Calculated properties

The reaction Ru(tmm)(CO)3 → C7H5O3Ru* + H* (by C-H scission; Ru(tmm)(CO)3 = tricarbonyl(trimethylenemethane)ruthenium) at a full inhibitor layer of aniline (bound by aniline → C6H6N* + ½ H2; 2.0 per nm²), less one molecule per cell, on bare Co(0001) (1.47 nm² cell) was studied in r2SCAN+rVV10 (remark: other bonds change too; the inhibitors move aside, over an unknown barrier), where its Bader charge of the reacting Co atom at the transition state equals 0.08 e, its Bader charge of the reacting C atom at the transition state equals -0.43 e and its Bader charge of the reacting H atom at the transition state equals -0.10 e.